Crystal; Symmetry; Case; measured; Functional; Result
SiSF8; P21/m; -; -; r2SCAN+rVV10; "D_calc 2.66 g/cm^3; formation energy ΔE_cp relative to the most competing phases 21 meV per atom; E_coh per atom 4.05 eV/atom"
RaTl4Se7; Pc; ISPIN = 1; -; r2SCAN+rVV10; "D_calc 7.02 g/cm^3; E_coh per atom 3.08 eV/atom"
Hg3CuPd5; Cmmm; -; -; r²SCAN; "D_calc 13.58 g/cm^3; formation energy ΔE_cp relative to the most competing phases 20 meV per atom; E_coh per atom 3.04 eV/atom; density of states at the Fermi level 0.28 per eV per atom"
Pd6BH2; C2/m; -; -; r²SCAN; "D_calc 10.56 g/cm^3; formation energy ΔE_cp relative to the most competing phases 29 meV per atom; E_coh per atom 4.10 eV/atom; density of states at the Fermi level 0.27 per eV per atom"
CdMgAg4Ge2Te8; P-4; -; -; r²SCAN; "D_calc 5.60 g/cm^3; formation energy ΔE_cp relative to the most competing phases 2 meV per atom; E_coh per atom 2.78 eV/atom"
Ca3NdTbTe3Se2; R3m; -; -; r²SCAN; "D_calc 5.48 g/cm^3; formation energy ΔE_cp relative to the most competing phases 41 meV per atom; density of states at the Fermi level 0.23 per eV per atom"
HgBi3Ba4O12; R-3c; -; -; r2SCAN+rVV10; "D_calc 8.19 g/cm^3; formation energy ΔE_cp relative to the most competing phases -32 meV per atom; E_coh per atom 4.53 eV/atom; density of states at the Fermi level 0.06 per eV per atom"
delta1-MoN; -; -; MoN (phase not stated): density 9180 kg/m³; PBEsol; "D_calc 9.22 g/cm^3; formation energy ΔE_cp relative to the most competing phases 111 meV per atom; density of states at the Fermi level 0.53 per eV per atom"
Sc5InSn3Se12; P3m1; -; -; r2SCAN+rVV10; "D_calc 5.15 g/cm^3; formation energy ΔE_cp relative to the most competing phases 90 meV per atom; E_coh per atom 4.47 eV/atom"
NbV3O4(AsO4)4; P4; -; -; r2SCAN+rVV10; "D_calc 4.44 g/cm^3; formation energy ΔE_cp relative to the most competing phases 9 meV per atom; E_coh per atom 5.17 eV/atom"
Mg3TiNi2; Fd-3m; -; -; r²SCAN; "D_calc 4.09 g/cm^3; formation energy ΔE_cp relative to the most competing phases -27 meV per atom; E_coh per atom 3.44 eV/atom; density of states at the Fermi level 0.43 per eV per atom"
Hf2ScNi3CsTe6; P31m; -; -; r²SCAN; "D_calc 5.59 g/cm^3; formation energy ΔE_cp relative to the most competing phases -11 meV per atom; E_coh per atom 4.43 eV/atom"
SbOF; P21/c; -; -; r2SCAN+D4; "D_calc 5.38 g/cm^3; formation energy ΔE_cp relative to the most competing phases -7 meV per atom"
FeMn; Pm-3m; -; -; r²SCAN; "D_calc 7.26 g/cm^3; formation energy ΔE_cp relative to the most competing phases 133 meV per atom; E_coh per atom 3.81 eV/atom; density of states at the Fermi level 0.52 per eV per atom"
BaSiI; I41/a; -; -; r²SCAN; "D_calc 4.04 g/cm^3; E_coh per atom 3.88 eV/atom"
PtAcAs; P213; -; -; r²SCAN; "D_calc 11.00 g/cm^3; formation energy ΔE_cp relative to the most competing phases 190 meV per atom; E_coh per atom 5.27 eV/atom"
FeMnBaF7; P21/c; -; -; r2SCAN+U; "D_calc 4.58 g/cm^3; formation energy ΔE_cp relative to the most competing phases -8 meV per atom"
HgTe2; Pa-3; -; -; r2SCAN+rVV10; "D_calc 7.95 g/cm^3; formation energy ΔE_cp relative to the most competing phases 105 meV per atom; E_coh per atom 1.90 eV/atom; density of states at the Fermi level 0.17 per eV per atom"
RhCo3Mg6Cu13Sb3O26; R3; -; -; r2SCAN+U; "D_calc 5.73 g/cm^3; formation energy ΔE_cp relative to the most competing phases 40 meV per atom"
Pd2Cu11Zn7; Pmmm; -; -; r²SCAN; "D_calc 9.08 g/cm^3; formation energy ΔE_cp relative to the most competing phases 29 meV per atom; E_coh per atom 3.22 eV/atom; density of states at the Fermi level 0.32 per eV per atom"
FeGeO3F; Amm2; -; -; r2SCAN+U; "D_calc 5.26 g/cm^3; formation energy ΔE_cp relative to the most competing phases 50 meV per atom"
TcSrO3; P63/mmc; -; -; r²SCAN; "D_calc 6.03 g/cm^3; formation energy ΔE_cp relative to the most competing phases 64 meV per atom; E_coh per atom 5.68 eV/atom"
In3ZnN4; P-43m; -; -; r2SCAN+rVV10; "D_calc 6.66 g/cm^3; formation energy ΔE_cp relative to the most competing phases 179 meV per atom; E_coh per atom 3.55 eV/atom; density of states at the Fermi level 0.39 per eV per atom"
sigma-phase Al4Ta11; -; -; -; r²SCAN; "D_calc 13.42 g/cm^3; formation energy ΔE_cp relative to the most competing phases 43 meV per atom; E_coh per atom 6.99 eV/atom; density of states at the Fermi level 0.89 per eV per atom"